[r2SCAN meta-GGA] In4Se3S (#164), P-3m1-ordered, unlike-pair fraction 17%: electron effective mass m* = 0.14 m_0
[PBEsol+D3(BJ)] Ga2SeS (P63mc), -0.5% biaxial strain in the (0001) plane: electron effective mass m* = 0.45 m_0
[DFT (PBEsol)] TiGeSi2N4O2 (#1), +2% strain along the [010] axis, no transverse cell relaxation (remark: doubtful): electron effective mass m* = 1.43 m_0
[RPBE+D4] luzonite Ga3AlAs4, ε_biax = +2.4% in the (001) plane, all other strains zero: electron effective mass m* = 0.05 m_0
[DFT (PBE)] MgCdZnS3 (P3m1), +2.4% biaxial strain in the (0001) plane: electron effective mass m* = 0.18 m_0
[SCAN] PbAl2ZrO6 (lead aluminum zirconium oxide) (#123): electron effective mass m* = 0.73 m_0
[DFT-LDA] ScAlSi2O7 (#5): electron effective mass m* = 1.48 m_0
[DFT (PBE)] LuYAl2O6 (R32), +2% biaxial strain in the (0001) plane, other dimensions held: electron effective mass m* = 0.44 m_0